Computed values

When Ba2SO (P-4m2) is calculated with RPA@r2SCAN (remark: doubtful: it includes the strain energy of another functional's geometry), the mixing energy relative to BaO and BaS in the F-43m structure is 48.66 meV per atom.